formula  symmetry  case  functional  r2SCAN molecular adsorption energy of NH₃ [eV]
Ba-Ag-In compound Ba₄Ag₃In  Pm, no. 6  (101̄) face  r2SCAN meta-GGA  -0.65
Sc₄TiN₅ (scandium titanium nitride)  I4/mmm, no. 139  (001) face  r2SCAN meta-GGA  -0.59
Ba-Cu-Sn compound BaCuSn₃  Cmmm, no. 65  (131) face  r2SCAN meta-GGA  -0.64
Th-Zr-Bi compound ThZrBi  I4/mmm, no. 139  (001) face  r2SCAN meta-GGA  -0.69
CrB-type calcium monosilicide(010)  Cmcm, no. 63  -  r2SCAN meta-GGA  -0.70
titanium(III) nitride(100)  -  -  r2SCAN meta-GGA  -0.68
rock-salt zirconium(IV) carbide(100)  -  -  r2SCAN meta-GGA  -0.78
SrCu  P63/mmc  (11-20) surface  r2SCAN meta-GGA  -0.73
Sc₆In₂O (scandium indium oxide)  Fm3̄m, no. 225  (100) face  r2SCAN meta-GGA  -0.91
Hf₂NiAsP(0001)  P6₃/mmc, no. 194  -  r2SCAN meta-GGA  -1.55
Sc₄GeS₂(130)  Cmcm, no. 63  -  r2SCAN meta-GGA  -1.09
CsCl-type LaZn  Pm-3m  (211) surface  r2SCAN meta-GGA  -0.79
Sc₃Se (scandium selenide)  Cmcm, no. 63  (010) face  r2SCAN meta-GGA  -1.18
L21 Cu₂ZrIn(110)  -  -  r2SCAN meta-GGA  -1.34
Sc₅SiTe₅(010)  C2/m, no. 12  -  r2SCAN meta-GGA  -1.15
CrB-type scandium monosilicide(010)  Cmcm, no. 63  -  r2SCAN meta-GGA  -0.91